DFT results

SrMgCu<sub>2</sub>Zn<sub>2</sub> (P-3m1) was studied in PET-OMAD-S (machine-learned potential), where its volume equals 18.9 Å³/atom.

Within r2SCAN+D3(BJ), Pt<sub>5</sub>Se<sub>6</sub>Te<sub>4</sub> (P3m1) ([11-20] axis strained uniaxially by +2.25%) is found to have a volume of 22.2 Å³/atom.